DFT results

compound & space group & system & theory & VBM depth below vacuum [eV] \\
\hline
tungsten ditelluride (WTe2) & - & atomically thin sheet & r²SCAN+rVV10 & 4.91 \\
Mg2Cd3S4Se(11-20) surface & R3m & 8.2 Å film & MS-PBEl & 6.02 \\